Calculated properties

Crystal, Case, Theory, Remark, Kinetic energy of the F along the normal (at 6 fs) [eV], Kinetic energy of the F along the normal (at 12.91 fs) [eV], Kinetic energy of the F along the normal (at 19.71 fs) [eV], Kinetic energy of the F along the normal (at 29.48 fs) [eV], Kinetic energy of the F along the normal (at 41.2 fs) [eV], Kinetic energy of the F along the normal (at 54.76 fs) [eV]
"amorphous Al2O3 bearing F, in a rearranged configuration", "recoil ejection of F from the surface, outermost F atom with 1 F-Al bond to the surface, 8.471 eV recoil along the outward surface normal, 1.11 nm² cell, 0 K, single trajectory", r²SCAN molecular dynamics, a learned potential made the glass, 6.91, 4.84, 3.43, 2.24, 1.54, 1.16